Calculated properties

RuWTi<sub>2</sub>(110) surface (P4/mmm, #123), film thickness 8.7 Å
functional: MACE-MPA-0 (machine-learned potential)
γ<sub>surf</sub>: 2.43 J m-2

AlCo<sub>2</sub>Si(110) surface (P4/mmm, #123), film thickness 11.4 Å
functional: DFT-LDA
remark: doubtful: it includes the strain energy of another functional's geometry
γ<sub>surf</sub>: 2.22 J m-2